DFT results

Formula  Method  Remark  n-type barrier height [eV]  p-type barrier height [eV]
P4/nmm TaMoN(001) on F-43m GaP(110)  r2SCAN+rVV10 with HSE06 band edges  this method failed a lab check: a barrier's change between two metals on one substrate  1.53  0.681
SiGe (110) contacted by Re  r2SCAN with HSE06 band edges  -  0.596  0.438